Computed values

Crystal  Symmetry  System  Theory  Volume [Å³/atom]
Cd6ZrO8  Fm-3m, cubic  -  MACE-MPA-0 (machine-learned potential)  14.5
ordered PbS0.5Se0.5  C2/m, monoclinic  -  HSE12s  27.8
ordered LiIn0.5Al0.5Se2  I-4, tetragonal  -  MACE-MPA-0 (machine-learned potential)  25.3
Cs2KMoBrF5  I4mm, tetragonal  -  r²SCAN  23.7
V3Zn6Al2Ga  C2/m, monoclinic  -0.75% (001) biaxial strain  PBEsol  13.4
Pb2ZnSSe2  Imm2  -  r²SCAN  24.8
Ti2IrCu5  C222, orthorhombic  -  TM  12.8
LuZr2N3  I4/mmm, tetragonal  -  r²SCAN  12.4
Ca3MgCu2  P4/mmm, tetragonal  -1% (100) biaxial strain  HSE06  26.1
ordered Cs0.6Li0.4I  Imm2, orthorhombic  -  PBEsol  39.9
TiAlC2  P4/mmm, tetragonal  -  PET-OMAD-S (machine-learned potential)  9.8
In2AlBAs4  Amm2, orthorhombic  +0.75% (001) biaxial strain  LDA  22.4
BaCa2Br6  P-31m  +2.4% uniaxial strain along [0001]  PBEsol  35.9
ZrCuSn  P6_3mc, hexagonal  +0.5% (0001) biaxial strain  PET-OMAD-S (machine-learned potential)  18.4
PdPtNi2GeSi  P4mm  -  MACE-MPA-0 (machine-learned potential)  13.4
PtAu4  I4/m, tetragonal  +1.5% (100) biaxial strain  r²SCAN  17.1
Ca2Co2BSi  Immm, orthorhombic  -1% (100) biaxial strain  LDA  16.7
NaBeP  P-6m2, hexagonal  -  AM05  17.4
W2CuPd3  Pmm2  -  EAM (force field)  15.6
TlGaSSe  C2/m  -  SCAN+rVV10  24.9
RuAl2  Fddd, orthorhombic  +0.5% (100) biaxial strain  rev-vdW-DF2  14.1
ordered MgHf0.5Ti0.5N2  P2/m, monoclinic  +1% strain applied along the [001] axis  HSE06  10.5
thortveitite-type Sc2Ge2O7  -  +0.75% (100) biaxial strain  r²SCAN  12.6
IrNiSn4  P4/mmm, tetragonal  -  AM05  20.4